Simulation summary

triclinic La4Bi2O9 (space group P1), fluorine dopant on an oxygen site, 1a site, fractional coordinates 0.17, 0.6, 0.58, growth limit where the defect forms most readily by r2SCAN with HSE06 band edges → formation energy at the VBM for charge state +1 -1.86 eV, formation energy at the VBM for charge state -1 3.00 eV
chalcopyrite ZnSnP2 (space group I-42d), Sn vacancy, in the growth that favours it most by r2SCAN with HSE06 band edges (remark: further charges may be stable) → formation energy at the VBM for charge state +2 1.65 eV, formation energy at the VBM for charge state +1 1.69 eV, formation energy at the VBM for charge state 0 1.97 eV, formation energy at the VBM for charge state -1 3.91 eV, formation energy at the VBM for charge state -2 5.65 eV, formation energy at the VBM for charge state -3 7.15 eV
CaBi6V4O20 (space group P-1), interstitial H, in the growth that favours it most by r2SCAN with HSE06 band edges → formation energy at the VBM for charge state +1 -1.72 eV, formation energy at the VBM for charge state 0 1.18 eV
Sc2Se2S (space group C2/m), Fe on Sc's site, site 4g at 0 0.34 0, in the growth that favours it most by r2SCAN with HSE06 band edges → formation energy at the VBM for charge state +1 0.68 eV, formation energy at the VBM for charge state 0 0.69 eV, formation energy at the VBM for charge state -1 1.58 eV, formation energy at the VBM for charge state -2 3.20 eV
orthorhombic Sc2Te3 (space group Fddd), oxygen dopant on a tellurium site, Wyck. 16e, frac. coords 0.38 0.12 0.12, defect's lowest-energy growth limit by r2SCAN+rVV10 with HSE06 band edges → formation energy at the VBM for charge state 0 1.28 eV
diopside-type CaMgGe2O6, hydrogen in an interstitial position, in the growth environment that most promotes this defect by r2SCAN with HSE06 band edges → formation energy at the VBM for charge state +1 -2.13 eV, formation energy at the VBM for charge state -1 6.18 eV
rhombohedral Te4O9 (space group R-3), fluorine dopant on an oxygen site, Wyckoff position 18f (0.02, 0.17, 0.26), chemical potentials set by the host's decomposition products by r2SCAN+rVV10 with HSE06 band edges (remark: further charges may be stable) → formation energy at the VBM for charge state +1 -1.64 eV, formation energy at the VBM for charge state -1 3.52 eV
Zn2SiO4-III, chlorine dopant on an oxygen site, Wyckoff position 8d at (0.16, 0.55, 0.8), chemical potential limit that minimizes the defect formation energy by r2SCAN with HSE06 band edges → formation energy at the VBM for charge state +1 -1.54 eV, formation energy at the VBM for charge state 0 3.04 eV, formation energy at the VBM for charge state -1 7.76 eV
Cu2CdSiSeS3 (space group Cm), P on Si's site, in the growth that favours it most by r2SCAN with HSE06 band edges → formation energy at the VBM for charge state +1 1.11 eV, formation energy at the VBM for charge state 0 2.70 eV, formation energy at the VBM for charge state -1 4.38 eV, formation energy at the VBM for charge state -2 6.86 eV
BaSi2P2 (space group P42mc), Se on P's site, in the growth that favours it most by r2SCAN with HSE06 band edges → formation energy at the VBM for charge state +1 0.68 eV, formation energy at the VBM for charge state 0 1.98 eV, formation energy at the VBM for charge state -1 3.59 eV
tetragonal CuZn2AlS4 (space group I-42m), copper vacancy defect, in the growth environment that most promotes this defect by r2SCAN with HSE06 band edges → formation energy at the VBM for charge state +1 1.86 eV, formation energy at the VBM for charge state 0 1.09 eV, formation energy at the VBM for charge state -1 1.27 eV
monoclinic AuGaS2 (space group Cc), interstitial gallium, in the growth environment that most promotes this defect by r2SCAN with HSE06 band edges → formation energy at the VBM for charge state +3 2.09 eV, formation energy at the VBM for charge state +2 1.91 eV, formation energy at the VBM for charge state +1 1.96 eV, formation energy at the VBM for charge state 0 3.88 eV, formation energy at the VBM for charge state -1 4.91 eV
monoclinic Li2B6O9F2 (space group Cc), hydrogen in an interstitial position, in the growth environment that most promotes this defect by r2SCAN with HSE06 band edges → formation energy at the VBM for charge state +1 -2.21 eV, formation energy at the VBM for charge state -1 6.56 eV
BaZn2O3 (space group Immm), F on O's site, site 2c at 0.5 0.5 0, in the growth that favours it most by r2SCAN with HSE06 band edges → formation energy at the VBM for charge state +1 -1.22 eV, formation energy at the VBM for charge state 0 1.93 eV
orthorhombic Ag2SnSe2S (space group Cmc21), sulfur on the selenium site, in the growth environment that most promotes this defect by r2SCAN+rVV10 with HSE06 band edges → formation energy at the VBM for charge state 0 0.07 eV, formation energy at the VBM for charge state -1 1.49 eV
monoclinic InSbSe (space group Cm), arsenic dopant on a selenium site, 2a site, fractional coordinates 0.42, 0, 0.74, growth limit where the defect forms most readily by r2SCAN+rVV10 with HSE06 band edges → formation energy at the VBM for charge state +1 0.92 eV, formation energy at the VBM for charge state 0 1.26 eV, formation energy at the VBM for charge state -1 1.40 eV